With HSE06+D3, we obtain for C6H3I3 (P2_12_12_1, No. 19) (at 3 GPa) a minimum optical phonon frequency ω_min at the Γ point (imaginary modes negative) of 28.40 1/cm.
Calculations on Al3Ga3InSb7 (R3m, No. 160) with PET-OMAD-S (machine-learned potential) yield an elastic stiffness constant C44 of 22.49 GPa, a VRH Poisson's ratio of 0.270, a Vickers hardness H_V from an empirical formula of 3.871 GPa, an aggregate compressional wave velocity V_P of 4.019 km/s, an isotropic aggregate V_S of 2.256 km/s and a Debye temperature from elastic constants of 241.6 K.
With sX-LDA, we obtain for Y2NdO4Cl (P4/mmm, No. 123) a max. atomic spin moment m_s of 2.679 Bohr magnetons.
Calculations on VKS2O8 (C2/m, No. 12) with mBEEF yield a max. atomic spin moment m_s of 1.927 Bohr magnetons.
Calculations on VLiSe2 (R3m, No. 160) ((0001) in-plane biaxial strain of -0.75%) with r²SCAN yield a harmonic mean of the directional hole effective masses of 1.296 m_e, a strain energy per atom of 1.092 meV/atom and a mean in-plane normal stress in the tension-positive convention of -1.387 GPa.
With TASK, we obtain for Fe2As2O7 (P21/c) (on the lattice of Fe2P2O7) a magnetic moment per atom of 0.73 μB per atom.
With DD-RSH-CAM, we obtain for CS2 (P4_2/mnm, No. 136) a calculated lowest direct band-gap energy E_dir of 5.197 eV.
Calculations on ZnNi3La2Sb4 (P-4m2, No. 115) (uniaxially strained by +1% along [110], zero transverse strain) with PET-OMat-S (machine-learned potential) yield a strain energy per atom of 0.798 meV/atom and a uniaxial stress σ (positive in tension) of 1.185 GPa.
With r²SCAN+D3(BJ), we obtain for MgAl2GeO6 (P-3m1) a density of 3.957 g cm⁻³, an average nearest-neighbor distance of 1.822 Å, a cell length a of 2.955 Å, a c lattice constant of 13.70 Å and a mean distance d_avg of the 6 nearest atoms from the Ge site of 1.940 Å.
Calculations on Ti12Cu3Ni (I4/mmm) (+2% uniaxial strain along [110]) with r²SCAN yield a cell length a of 5.835 Å, a c lattice constant of 14.71 Å, a density of 5.466 g cm⁻³, an average nearest-neighbor distance of 2.693 Å, a shortest Ni–neighbor distance in the first coordination shell of 2.629 Å and a largest Ni–ligand distance in the first coordination shell of 2.917 Å.
Calculations on C28H12F4N4O2S2 (P-1, No. 2) (at 2 GPa) with HSE06+D3(BJ) yield a calculated lowest direct band-gap energy E_dir of 0.793 eV.
Calculations on RuSrTeO6 (P312, No. 149) (ε_biax = -2.25% in the (0001) plane, all other strains zero) with DFT-LDA yield a max. atomic spin moment m_s of 1.395 Bohr magnetons.
Calculations on Ca2AsI (P3m1, No. 156) (+1.12% shear, axes [0001] and [1-100]) with GW (G0W0 from PBE) yield a calculated lowest direct band-gap energy E_dir of 2.967 eV.
With r²SCAN+rVV10, we obtain for C4H10Cl2N10Zn (C2/c, No. 15) (at 12 GPa) (remark: doubtful) a harmonic mean of the directional hole effective masses of 3.001 m_e.
Calculations on Ba3SSe2 (P-3m1, No. 164) with GGA-PBEsol yield a static dielectric constant κ of 14.1.
Calculations on Y4Ir3Au (P4/mmm) with r²SCAN-L yield a heat of formation of -0.90 eV/atom.
Calculations on VSn2Ga3Ca3O14 (P321, No. 150) with r²SCAN yield a density of 4.692 g cm⁻³, an average nearest-neighbor distance of 1.946 Å, a cell length a of 8.251 Å, a c lattice constant of 5.053 Å and a mean distance d_avg of the 4 nearest atoms from the Ga site of 1.870 Å.
Calculations on IrFe6V (P4/mmm, No. 123) with PBEsol+DMFT yield a maximum long-time d-shell magnetic moment in the paramagnetic phase of 1.979 Bohr magnetons and a largest instantaneous d-electron local moment of 2.458 Bohr magnetons.
Calculations on Bi2HgO4 (C2/m, No. 12) with PBEsol+D3(BJ) (remark: doubtful) yield a harmonic mean of the directional hole effective masses of 4.535 m_e.
With GGA-PBEsol, we obtain for TaRh3Co3Al (Amm2) a near-Fermi-level density of states (DOS, window half-width ≈ 0.2 eV) of 0.943 states/eV per atom, a Hill shear modulus of 102.4 GPa, an E_VRH of 271.0 GPa, a VRH Poisson's ratio of 0.323, an aggregate compressional wave velocity V_P of 5.877 km/s and an isotropic aggregate V_S of 3.005 km/s.
With PBEsol+DMFT, we obtain for AlCuRu2 (P4/mmm, No. 123) a maximum long-time d-shell magnetic moment in the paramagnetic phase of 0.203 Bohr magnetons, a largest instantaneous d-electron local moment of 1.489 Bohr magnetons and a QP mass enhancement of 1.254.
Calculations on FeYKCl6 (P312, No. 149) with GGA-PBEsol yield a heat of formation of -1.72 eV/atom.
With GW (G0W0 from HSE06), we obtain for InAlSb2 (P3m1) a calculated lowest direct band-gap energy E_dir of 1.352 eV.
Calculations on Au2VTa5 (P-4m2, No. 115) with r²SCAN yield a density of 16.23 g cm⁻³, an average nearest-neighbor distance of 2.646 Å, a cell length a of 5.186 Å, a c lattice constant of 5.135 Å and a mean distance d_avg of the 12 nearest atoms from the Au site of 2.890 Å.